We ran r2SCAN+U+rVV10 on As1 Cr1 F8 (C2/c) and found that its density is 2.98 g/cm³ and its ΔE vs. competing phases is 42 meV/atom.

When WSi (I41/amd) is calculated with DFT (PBE), the density is 11.04 g/cm³, the ΔE vs. competing phases is 476 meV/atom, the cohesive energy (E$_{coh}$) is 6.25 eV/atom and the density of states at the Fermi energy is 0.61 per eV per atom.

We ran DFT (r2SCAN) on H4 Li1 Mg1 (P4/mmm) and found that its density is 1.21 g/cm³, its ΔE vs. competing phases is 293 meV/atom, its cohesive energy (E$_{coh}$) is 2.10 eV/atom and its density of states at the Fermi energy is 0.13 per eV per atom.

We ran LAK on Be1 Na1 P1 (Pnma) and found that its density is 2.39 g/cm³.